Simulation summary

monoclinic Sn<sub>4</sub>AuNi in P2<sub>1</sub>/c, monoclinic, (001) surface plane, 9.9-Å-thick slab by r2SCAN meta-GGA -> density of states within about 0.2 eV of the Fermi level 0.479 states/eV per atom
hexagonal AuSrP in P-6m2, hexagonal by DFT (PBEsol) -> density of states within about 0.2 eV of the Fermi level 0.216 states/eV per atom, shear modulus (Hill average) 40.09 GPa, Young's modulus (Hill average) 101.6 GPa, elastic constant C11 158.8 GPa, elastic constant C12 62.68 GPa, elastic constant C13 39.33 GPa
CaTaIr in P4/nmm, (101) surface, 7.5 Å film by optPBE-vdW -> density of states within about 0.2 eV of the Fermi level 0.938 states/eV per atom
Pd4BiAs3 in Imm2, (010) surface, 6.0 Å film by HSE06 hybrid DFT -> density of states within about 0.2 eV of the Fermi level 0.522 states/eV per atom
orthorhombic Au<sub>6</sub>PdMg in Fmmm, orthorhombic by DFT (PBEsol) -> density of states within about 0.2 eV of the Fermi level 0.310 states/eV per atom, shear modulus (Hill average) 36.34 GPa, Young's modulus (Hill average) 101.2 GPa, Poisson's ratio (Hill average) 0.393, longitudinal speed of sound in a polycrystal 3.547 km/s, transverse speed of sound in a polycrystal 1.489 km/s
rhombohedral Ni<sub>2</sub>Co<sub>2</sub>Fe in R3m, rhombohedral, (11-20) surface plane, 4.9-Å-thick slab by DFT (PBEsol) -> density of states within about 0.2 eV of the Fermi level 1.319 states/eV per atom, spin polarisation near the Fermi level -68.54 %, largest spin moment on one atom 2.936 μB
rhombohedral RhNb<sub>4</sub> in R-3m, rhombohedral, (11-20) surface plane, 9.1-Å-thick slab by rev-vdW-DF2 -> density of states within about 0.2 eV of the Fermi level 1.070 states/eV per atom
tetragonal RuB in I4<sub>1</sub>md, tetragonal by WC -> density of states within about 0.2 eV of the Fermi level 0.658 states/eV per atom, mean Fermi velocity 3.063 10⁵ m/s
ZrAg2In in P4mm, (110) surface, 9.0 Å film by r2SCAN meta-GGA -> density of states within about 0.2 eV of the Fermi level 0.773 states/eV per atom
cubic NiIrTiSc in F-43m, cubic, (110) surface plane, 8.8-Å-thick slab by rMS-RPBEl -> density of states within about 0.2 eV of the Fermi level 0.757 states/eV per atom
rhombohedral Bi<sub>2</sub>AsS in R-3m, rhombohedral, (11-20) surface plane, 6.0-Å-thick slab by HSE06 hybrid DFT (remark: doubtful) -> density of states within about 0.2 eV of the Fermi level 0.349 states/eV per atom
orthorhombic TiHfGe<sub>4</sub> in Amm2, orthorhombic, (010) surface plane, 5.6-Å-thick slab by DFT (PBEsol) -> density of states within about 0.2 eV of the Fermi level 0.728 states/eV per atom
orthorhombic PtPdRb<sub>2</sub>O<sub>4</sub> in Amm2, orthorhombic, (010) surface plane, 4.9-Å-thick slab by HSE06 hybrid DFT -> density of states within about 0.2 eV of the Fermi level 0.494 states/eV per atom
orthorhombic InAg<sub>5</sub>Au<sub>6</sub> in Immm, orthorhombic, (001) surface plane, 6.1-Å-thick slab by HSEsol -> density of states within about 0.2 eV of the Fermi level 0.292 states/eV per atom
MgSc2N in P63/mmc, (10-10) surface, 13.9 Å film by r2SCAN meta-GGA -> density of states within about 0.2 eV of the Fermi level 0.875 states/eV per atom
trigonal CuAg<sub>3</sub>Co<sub>2</sub> in P3m1, trigonal, (11-20) surface plane, 4.0-Å-thick slab by HSE06 hybrid DFT -> density of states within about 0.2 eV of the Fermi level 0.201 states/eV per atom, spin polarisation near the Fermi level -8.10 %, largest spin moment on one atom 2.251 μB
SrLa2P in R3m, (11-20) surface, 8.1 Å film by HISS -> density of states within about 0.2 eV of the Fermi level 1.054 states/eV per atom
CuTi<sub>6</sub>Te<sub>2</sub>, film, in (10-10) orientation,, ≈12-Å-thick layer, indices in the ordered crystal's lattice basis by r2SCAN meta-GGA (remark: doubtful: the cells may be in different spin or electronic states, so their differences needn't come from the stated change) -> density of states within about 0.2 eV of the Fermi level 1.334 states/eV per atom
orthorhombic Ni<sub>3</sub>PtCo<sub>2</sub> in Amm2, orthorhombic, (010) surface plane, 3.9-Å-thick slab by r2SCAN meta-GGA -> density of states within about 0.2 eV of the Fermi level 0.888 states/eV per atom, spin polarisation near the Fermi level -64.59 %, largest spin moment on one atom 2.207 μB
LaYRuCu, (110) film, about 7 Å thick, with Ag for the outermost Cu by r2SCAN meta-GGA -> density of states within about 0.2 eV of the Fermi level 0.683 states/eV per atom
tetragonal SnInHf<sub>4</sub> in P4/mcc, tetragonal, (101) surface plane, 6.5-Å-thick slab by DFT (PBEsol) -> density of states within about 0.2 eV of the Fermi level 1.008 states/eV per atom
cubic WVNb<sub>2</sub> in Fm-3m, cubic by r²SCAN+SOC -> density of states within about 0.2 eV of the Fermi level 1.250 states/eV per atom, mean Fermi velocity 5.031 10⁵ m/s
rhombohedral Ga<sub>2</sub>CuAu<sub>4</sub>Sr in R-3m, rhombohedral, (10-10) surface plane, 6.3-Å-thick slab by BEEF-vdW -> density of states within about 0.2 eV of the Fermi level 0.450 states/eV per atom
rammelsbergite (NiAs<sub>2</sub>) in Pnnm, orthorhombic by r²SCAN+rVV10 -> density of states within about 0.2 eV of the Fermi level 0.377 states/eV per atom
monoclinic Zn<sub>2</sub>Au<sub>5</sub> in C2/c, monoclinic, (001) surface plane, 3.7-Å-thick slab by DFT (PBEsol) -> density of states within about 0.2 eV of the Fermi level 0.322 states/eV per atom
BaMgAu, (101) film, about 12 Å thick (on the ordered crystal's own axes), with Cu for the outermost Au by DFT (PBEsol) -> density of states within about 0.2 eV of the Fermi level 0.767 states/eV per atom
orthorhombic Co<sub>3</sub>Si in Cmcm, orthorhombic, (110) surface plane, 14.2-Å-thick slab by HSE06 hybrid DFT (remark: doubtful: the cells may be in different spin or electronic states, so their differences needn't come from the stated change) -> density of states within about 0.2 eV of the Fermi level 0.192 states/eV per atom, spin polarisation near the Fermi level 36.71 %, largest spin moment on one atom 2.120 μB
tetragonal AgPdZr<sub>4</sub> in P4/mmm, tetragonal, (110) surface plane, 9.3-Å-thick slab by r²SCAN+SOC -> density of states within about 0.2 eV of the Fermi level 1.014 states/eV per atom
VSnSSe3 in Pm, sheet, 1 layer by rev-vdW-DF2 -> density of states within about 0.2 eV of the Fermi level 0.604 states/eV per atom, spin polarisation near the Fermi level 62.33 %, largest spin moment on one atom 1.002 μB
Sc3GeS2 in Immm by TASK -> density of states within about 0.2 eV of the Fermi level 0.274 states/eV per atom
tetragonal Al<sub>2</sub>CuSc<sub>3</sub> in P4/mmm, tetragonal, (101) surface plane, 12.3-Å-thick slab by HISS -> density of states within about 0.2 eV of the Fermi level 0.386 states/eV per atom
monoclinic Ta<sub>2</sub>Hf<sub>2</sub>S<sub>3</sub>Se<sub>5</sub> in Pm, monoclinic, ultrathin sheet, layer count 1 by DFT-LDA -> density of states within about 0.2 eV of the Fermi level 0.436 states/eV per atom